Computed values

1. monoclinic Zr₂PtP (P2₁/m, #11): r2SCAN electrons per atom (filled shells, Zr 4d) 3.0, band centre from the Fermi level (filled shells, Zr 4d) -2.49 eV, electrons per atom (filled shells, Pt 5d) 8.8, band centre from the Fermi level (filled shells, Pt 5d) -4.25 eV, electrons per atom (filled shells, P 3p) 3.8, band centre from the Fermi level (filled shells, P 3p) -4.24 eV
2. BaSr2Cu2 (P4/mbm): r2SCAN electrons per atom (filled shells, Ba 5p) 6.0, band centre from the Fermi level (filled shells, Ba 5p) -14.33 eV, electrons per atom (filled shells, Cu 3d) 9.9, band centre from the Fermi level (filled shells, Cu 3d) -2.83 eV
3. ZrAgInSn (Pmmm): r2SCAN electrons per atom (filled shells, In 5p) 2.2, band centre from the Fermi level (filled shells, In 5p) -3.62 eV, electrons per atom (filled shells, Sn 5s) 1.4, band centre from the Fermi level (filled shells, Sn 5s) -8.01 eV, electrons per atom (filled shells, Sn 5p) 2.8, band centre from the Fermi level (filled shells, Sn 5p) -3.60 eV
4. orthorhombic CsMgPdF₅ (Imma, #74): r2SCAN electrons per atom (filled shells, Cs 5p) 6.0, band centre from the valence band top (filled shells, Cs 5p) -7.19 eV, electrons per atom (filled shells, Pd 4d) 8.4, band centre from the valence band top (filled shells, Pd 4d) -2.13 eV, electrons per atom (filled shells, F 2p) 5.7, band centre from the valence band top (filled shells, F 2p) -4.60 eV